Computed values

r2SCAN meta-GGA gives the zinc hafnium oxide Zn<sub>2</sub>HfO<sub>4</sub> [C2/m] (300 K) an a-axis κ<sub>ph</sub> within one 100 nm crystallite of 4.8 W/m-K, a b-axis lattice thermal conductivity of a single 100 nm grain of 9.9 W/m-K and a c-axis κ<sub>ph</sub> within one 100 nm crystallite of 6.0 W/m-K.

r2SCAN+U predicts that ZnMn2SnO6 [R3] (at 600 K) has an a-axis κ<sub>ph</sub> within one 100 nm crystallite of 2.5 W/m-K, a b-axis lattice thermal conductivity of a single 100 nm grain of 2.5 W/m-K and a c-axis κ<sub>ph</sub> within one 100 nm crystallite of 1.8 W/m-K.

r2SCAN+U gives Ba<sub>2</sub>VO(PO<sub>4</sub>)<sub>2</sub> [C2/c] (300 K) an a-axis κ<sub>ph</sub> within one 100 nm crystallite of 1.1 W/m-K, a b-axis lattice thermal conductivity of a single 100 nm grain of 0.72 W/m-K and a c-axis κ<sub>ph</sub> within one 100 nm crystallite of 1.5 W/m-K.

r2SCAN meta-GGA gives Cd<sub>2</sub>P<sub>3</sub>Cl [C2/c] (300 K) an a-axis κ<sub>ph</sub> within one 100 nm crystallite of 1.4 W/m-K, a b-axis lattice thermal conductivity of a single 100 nm grain of 0.96 W/m-K and a c-axis κ<sub>ph</sub> within one 100 nm crystallite of 1.6 W/m-K.

r2SCAN meta-GGA predicts that CuV(PO<sub>4</sub>)<sub>2</sub> [P2<sub>1</sub>/m] (300 K) has an a-axis κ<sub>ph</sub> within one 100 nm crystallite of 3.4 W/m-K, a b-axis lattice thermal conductivity of a single 100 nm grain of 5.3 W/m-K and a c-axis κ<sub>ph</sub> within one 100 nm crystallite of 4.2 W/m-K.

r2SCAN+rVV10 predicts that BaP<sub>4</sub>Te<sub>2</sub> [Pnma] (300 K) has an a-axis κ<sub>ph</sub> within one 100 nm crystallite of 0.75 W/m-K, a b-axis lattice thermal conductivity of a single 100 nm grain of 4.1 W/m-K and a c-axis κ<sub>ph</sub> within one 100 nm crystallite of 0.72 W/m-K.

r2SCAN meta-GGA predicts that CaZnSi<sub>2</sub>N<sub>4</sub> [I-4] (600 K) has an a-axis κ<sub>ph</sub> within one 100 nm crystallite of 3.7 W/m-K, a b-axis lattice thermal conductivity of a single 100 nm grain of 3.7 W/m-K and a c-axis κ<sub>ph</sub> within one 100 nm crystallite of 2.8 W/m-K.

r2SCAN meta-GGA gives BaAl<sub>4</sub>As<sub>2</sub>O<sub>12</sub> [I4/m] (300 K) an a-axis κ<sub>ph</sub> within one 100 nm crystallite of 6.1 W/m-K, a b-axis lattice thermal conductivity of a single 100 nm grain of 6.1 W/m-K and a c-axis κ<sub>ph</sub> within one 100 nm crystallite of 10 W/m-K.

r2SCAN+rVV10 predicts that PtGeS<sub>3</sub> [C2/m] (300 K) has an a-axis κ<sub>ph</sub> within one 100 nm crystallite of 0.95 W/m-K, a b-axis lattice thermal conductivity of a single 100 nm grain of 29 W/m-K and a c-axis κ<sub>ph</sub> within one 100 nm crystallite of 1.2 W/m-K.

r2SCAN meta-GGA predicts that La<sub>2</sub>SiO<sub>4</sub>Se [Pbcm] (600 K) has an a-axis κ<sub>ph</sub> within one 100 nm crystallite of 1.1 W/m-K, a b-axis lattice thermal conductivity of a single 100 nm grain of 1.3 W/m-K and a c-axis κ<sub>ph</sub> within one 100 nm crystallite of 1.1 W/m-K.

r2SCAN meta-GGA gives the strontium calcium tin oxide SrCaSn<sub>2</sub>O<sub>6</sub> [Pmc2<sub>1</sub>] (300 K) an a-axis κ<sub>ph</sub> within one 100 nm crystallite of 3.5 W/m-K, a b-axis lattice thermal conductivity of a single 100 nm grain of 3.4 W/m-K and a c-axis κ<sub>ph</sub> within one 100 nm crystallite of 3.6 W/m-K.

r2SCAN+rVV10 predicts that the manganese zirconium selenide MnZrSe<sub>3</sub> [P2<sub>1</sub>/m] (600 K) has an a-axis κ<sub>ph</sub> within one 100 nm crystallite of 0.56 W/m-K, a b-axis lattice thermal conductivity of a single 100 nm grain of 1.2 W/m-K and a c-axis κ<sub>ph</sub> within one 100 nm crystallite of 0.73 W/m-K.

r2SCAN+U+rVV10 predicts that molybdenum(IV) oxide [R3m] (600 K) has an a-axis κ<sub>ph</sub> within one 100 nm crystallite of 47 W/m-K, a b-axis lattice thermal conductivity of a single 100 nm grain of 47 W/m-K and a c-axis κ<sub>ph</sub> within one 100 nm crystallite of 1.2 W/m-K.

r2SCAN meta-GGA predicts that 27R-carborundum (300 K) has an a-axis κ<sub>ph</sub> within one 100 nm crystallite of 98 W/m-K, a b-axis lattice thermal conductivity of a single 100 nm grain of 98 W/m-K and a c-axis κ<sub>ph</sub> within one 100 nm crystallite of 66 W/m-K.

r2SCAN meta-GGA gives 1111-type CaFeAsF (600 K) an a-axis κ<sub>ph</sub> within one 100 nm crystallite of 3.3 W/m-K, a b-axis lattice thermal conductivity of a single 100 nm grain of 3.3 W/m-K and a c-axis κ<sub>ph</sub> within one 100 nm crystallite of 1.3 W/m-K.

r2SCAN+rVV10 gives the calcium tin sulfide Ca<sub>3</sub>Sn<sub>2</sub>S<sub>7</sub> [P6<sub>3</sub>] (600 K) an a-axis κ<sub>ph</sub> within one 100 nm crystallite of 0.81 W/m-K, a b-axis lattice thermal conductivity of a single 100 nm grain of 0.81 W/m-K and a c-axis κ<sub>ph</sub> within one 100 nm crystallite of 2.0 W/m-K.

r2SCAN meta-GGA gives LiYSiO<sub>4</sub> [P2<sub>1</sub>/c] (300 K) an a-axis κ<sub>ph</sub> within one 100 nm crystallite of 5.5 W/m-K, a b-axis lattice thermal conductivity of a single 100 nm grain of 4.4 W/m-K and a c-axis κ<sub>ph</sub> within one 100 nm crystallite of 4.0 W/m-K.

r2SCAN meta-GGA predicts that LaAgO2 [P63/mmc] (at 600 K) has an a-axis κ<sub>ph</sub> within one 100 nm crystallite of 2.9 W/m-K, a b-axis lattice thermal conductivity of a single 100 nm grain of 2.9 W/m-K and a c-axis κ<sub>ph</sub> within one 100 nm crystallite of 4.1 W/m-K.

r2SCAN meta-GGA predicts that Au<sub>2</sub>Ga<sub>2</sub>Se<sub>3</sub>S [C2] (600 K) has an a-axis κ<sub>ph</sub> within one 100 nm crystallite of 0.42 W/m-K, a b-axis lattice thermal conductivity of a single 100 nm grain of 0.42 W/m-K and a c-axis κ<sub>ph</sub> within one 100 nm crystallite of 0.29 W/m-K.

r2SCAN meta-GGA gives the zirconium iron nickel antimonide Zr<sub>2</sub>FeNiSb<sub>2</sub> [R3m] (300 K) an a-axis κ<sub>ph</sub> within one 100 nm crystallite of 10 W/m-K, a b-axis lattice thermal conductivity of a single 100 nm grain of 10 W/m-K and a c-axis κ<sub>ph</sub> within one 100 nm crystallite of 10 W/m-K.

r2SCAN+rVV10 gives WMoSeS3 [P3m1] (at 600 K) an a-axis κ<sub>ph</sub> within one 100 nm crystallite of 26 W/m-K, a b-axis lattice thermal conductivity of a single 100 nm grain of 26 W/m-K and a c-axis κ<sub>ph</sub> within one 100 nm crystallite of 0.31 W/m-K.

r2SCAN meta-GGA predicts that YScN2 [R-3m] (at 600 K) has an a-axis κ<sub>ph</sub> within one 100 nm crystallite of 5.8 W/m-K, a b-axis lattice thermal conductivity of a single 100 nm grain of 5.8 W/m-K and a c-axis κ<sub>ph</sub> within one 100 nm crystallite of 5.0 W/m-K.

r2SCAN+rVV10 predicts that the potassium bismuth selenide K<sub>2</sub>Bi<sub>8</sub>Se<sub>13</sub> [C2/m] (300 K) has an a-axis κ<sub>ph</sub> within one 100 nm crystallite of 0.61 W/m-K, a b-axis lattice thermal conductivity of a single 100 nm grain of 1.3 W/m-K and a c-axis κ<sub>ph</sub> within one 100 nm crystallite of 0.39 W/m-K.

r2SCAN meta-GGA predicts that ZnS [P3m1] (at 300 K) has an a-axis κ<sub>ph</sub> within one 100 nm crystallite of 10 W/m-K, a b-axis lattice thermal conductivity of a single 100 nm grain of 10 W/m-K and a c-axis κ<sub>ph</sub> within one 100 nm crystallite of 8.1 W/m-K.

r2SCAN meta-GGA predicts that the zirconium palladium bismuth antimonide Zr<sub>3</sub>Pd<sub>4</sub>Bi<sub>2</sub>Sb<sub>2</sub> [I-42m] (300 K) has an a-axis κ<sub>ph</sub> within one 100 nm crystallite of 3.2 W/m-K, a b-axis lattice thermal conductivity of a single 100 nm grain of 3.2 W/m-K and a c-axis κ<sub>ph</sub> within one 100 nm crystallite of 2.8 W/m-K.

r2SCAN meta-GGA predicts that the sodium neodymium ruthenium oxide NaNd<sub>2</sub>RuO<sub>6</sub> [P2<sub>1</sub>/c] (600 K) has an a-axis κ<sub>ph</sub> within one 100 nm crystallite of 1.4 W/m-K, a b-axis lattice thermal conductivity of a single 100 nm grain of 1.6 W/m-K and a c-axis κ<sub>ph</sub> within one 100 nm crystallite of 1.4 W/m-K.

r2SCAN meta-GGA gives the barium iridium oxide Ba<sub>2</sub>IrO<sub>4</sub> [I4<sub>1</sub>/acd] (300 K) (remark: metallic, and in good metals electrons carry most of the heat; the lattice part leaves out scattering by electrons, so may be too high) an a-axis κ<sub>ph</sub> within one 100 nm crystallite of 2.7 W/m-K, a b-axis lattice thermal conductivity of a single 100 nm grain of 2.7 W/m-K and a c-axis κ<sub>ph</sub> within one 100 nm crystallite of 1.2 W/m-K.

r2SCAN+U predicts that LiFeGe<sub>2</sub>O<sub>6</sub> [C2/c] (600 K) has an a-axis κ<sub>ph</sub> within one 100 nm crystallite of 2.0 W/m-K, a b-axis lattice thermal conductivity of a single 100 nm grain of 2.1 W/m-K and a c-axis κ<sub>ph</sub> within one 100 nm crystallite of 3.3 W/m-K.

r2SCAN meta-GGA gives α-Gd<sub>2</sub>NCl<sub>3</sub> (300 K) an a-axis κ<sub>ph</sub> within one 100 nm crystallite of 0.92 W/m-K, a b-axis lattice thermal conductivity of a single 100 nm grain of 1.2 W/m-K and a c-axis κ<sub>ph</sub> within one 100 nm crystallite of 2.6 W/m-K.

r2SCAN meta-GGA gives the potassium terbium copper sulfide KTb<sub>2</sub>CuS<sub>4</sub> [Cmcm] (300 K) an a-axis κ<sub>ph</sub> within one 100 nm crystallite of 3.4 W/m-K, a b-axis lattice thermal conductivity of a single 100 nm grain of 1.2 W/m-K and a c-axis κ<sub>ph</sub> within one 100 nm crystallite of 1.6 W/m-K.

r2SCAN meta-GGA gives the magnesium platinum oxide Mg<sub>2</sub>Pt<sub>3</sub>O<sub>8</sub> [C2/m] (600 K) an a-axis κ<sub>ph</sub> within one 100 nm crystallite of 3.0 W/m-K, a b-axis lattice thermal conductivity of a single 100 nm grain of 9.2 W/m-K and a c-axis κ<sub>ph</sub> within one 100 nm crystallite of 11 W/m-K.

r2SCAN+U predicts that NiCr2O4 [Ima2] (at 300 K) has an a-axis κ<sub>ph</sub> within one 100 nm crystallite of 9.3 W/m-K, a b-axis lattice thermal conductivity of a single 100 nm grain of 7.8 W/m-K and a c-axis κ<sub>ph</sub> within one 100 nm crystallite of 10 W/m-K.